Calculated properties

Task: estimate the r2SCAN+U result for Co<sub>3</sub>NiZnO<sub>8</sub> (space group P-1).
Answer: energy of formation -1.06 eV per atom

Q: What does HSEsol give for CsNaBi2O4 (space group C2)?
A: The energy of formation is -1.25 eV per atom.

Q: What does r2SCAN+U give for natisite-type lithium vanadyl silicate?
A: The energy of formation is -2.73 eV per atom.

Task: estimate the r2SCAN meta-GGA result for Au<sub>4</sub>PtMg (space group Amm2).
Answer: energy of formation -0.32 eV per atom

Q: What does r2SCAN meta-GGA give for AlNi<sub>4</sub>Mn<sub>2</sub>Ti (space group P4/mmm)?
A: The energy of formation is -0.39 eV per atom.

Task: estimate the r2SCAN+U result for VTi<sub>2</sub>O<sub>5</sub> (space group Cmcm).
Answer: energy of formation -3.02 eV per atom

Task: estimate the r2SCAN meta-GGA result for ScHf2B6 (space group P63/mmc).
Answer: energy of formation -1.03 eV per atom

Task: estimate the GGA-PBE result for MnLiF<sub>3</sub> (space group R3c).
Answer: energy of formation -2.56 eV per atom

Q: What does r2SCAN+rVV10 give for SrV<sub>2</sub>O<sub>6</sub> (strontium metavanadate) (space group Pmn2<sub>1</sub>)?
A: The energy of formation is -2.75 eV per atom.

Q: What does r2SCAN meta-GGA give for Sn<sub>2</sub>Ni (space group Fm-3m)?
A: The energy of formation is -0.13 eV per atom.

Task: estimate the r2SCAN+U+rVV10 result for K<sub>3</sub>VO<sub>4</sub>H (space group P2<sub>1</sub>/m).
Answer: energy of formation -1.95 eV per atom

Task: estimate the r2SCAN+rVV10 result for NdPt2B2C (space group I4/mmm).
Answer: energy of formation -0.71 eV per atom

Task: estimate the r2SCAN meta-GGA result for HgYCsF<sub>6</sub> (space group Pmmm).
Answer: energy of formation -3.09 eV per atom

Task: estimate the r2SCAN meta-GGA result for MoTi<sub>2</sub>B<sub>4</sub> (space group Imm2).
Answer: energy of formation -0.96 eV per atom

Task: estimate the GGA-PBE result for GdMoO4Cl (space group C2/m).
Answer: energy of formation -2.52 eV per atom

Q: What does HSEsol give for ZnAl<sub>2</sub>Se<sub>4</sub> (zinc aluminum selenide) (space group Amm2)?
A: The energy of formation is -0.93 eV per atom.

Q: What does GGA-PBE give for Th<sub>2</sub>La<sub>2</sub>GeS<sub>5</sub> (space group Pmn2<sub>1</sub>)?
A: The energy of formation is -1.81 eV per atom.

Task: estimate the r2SCAN+D4 result for LaAcMo₂N₆ (space group Pm).
Answer: energy of formation -1.15 eV per atom

Q: What does r2SCAN meta-GGA give for Ti3N (space group Imma)?
A: The energy of formation is -1.02 eV per atom.

Q: What does GGA-PBE give for KClO<sub>4</sub> (potassium chlorate(VII)) (space group F-43m)?
A: The energy of formation is -0.60 eV per atom.
Experiment gives KClO4 (Pnma) a formation enthalpy of -434 kJ/mol, or -0.75 eV/atom (298 K).

Task: estimate the GGA-PBE result for Nd<sub>2</sub>Li<sub>2</sub>CS<sub>2</sub> (space group R-3m).
Answer: energy of formation -1.20 eV per atom

Q: What does r2SCAN meta-GGA give for Fe3AuB2 (space group P6/mmm)?
A: The energy of formation is 0.09 eV per atom.

Q: What does GGA-PBE give for CrNaTe<sub>2</sub> (space group R-3m)?
A: The energy of formation is -0.50 eV per atom.

Q: What does HSE06 hybrid DFT give for AlBaRbF<sub>6</sub> (space group F-43m)?
A: The energy of formation is -3.69 eV per atom.

Task: estimate the r2SCAN meta-GGA result for Sc4Pt6Ga7 (space group Im-3m).
Answer: energy of formation -0.82 eV per atom

Task: estimate the r2SCAN meta-GGA result for AlCdBO<sub>4</sub> (space group I-4).
Answer: energy of formation -2.49 eV per atom

Q: What does r2SCAN+rVV10 give for Cd<sub>2</sub>Ra<sub>3</sub>O<sub>3</sub>S<sub>2</sub> (space group R3m)?
A: The energy of formation is -1.96 eV per atom.

Task: estimate the r2SCAN meta-GGA result for NpCsO<sub>4</sub> (space group P4/nmm).
Answer: energy of formation -2.48 eV per atom

Q: What does r2SCAN+rVV10 give for Ag<sub>2</sub>GeTe<sub>3</sub> (space group Cc)?
A: The energy of formation is -0.05 eV per atom.

Task: estimate the r2SCAN meta-GGA result for ZnBaSbAs (space group P4/nmm).
Answer: energy of formation -0.84 eV per atom

Task: estimate the r2SCAN+rVV10 result for Tl5Te2Br (space group I4/mcm).
Answer: energy of formation -0.50 eV per atom
In experiments on it, the formation enthalpy is -344.5 kJ/mol, or -0.4463 eV/atom (298 K, EMF).

Task: estimate the GGA-PBE result for CsGdS2 (space group R-3m).
Answer: energy of formation -1.85 eV per atom